formula & space group & theory & interband contribution to ε2 at 3 eV & interband contribution to ε2 at 5 eV \\
\hline
Y2ScRh4Ge3 & P-4m2 & DFT-r2SCAN & 12 & 7.8 \\